DFT results

Compound & Symmetry & Method & Calculated smallest direct gap [eV] & observed \\
\hline
GeO2 & P63/mmc & HSE06@PBE & 4.806 & GeO2 (rutile, P42/mnm): band gap 4.6 eV \\